Computed values

## K₂RuCl₂F₄ [C2/m]
DFT-r2SCAN results
energy above hull: 0.0 meV/atom
cohesive energy: 3.80 eV/atom
density: 2.76 g/cm³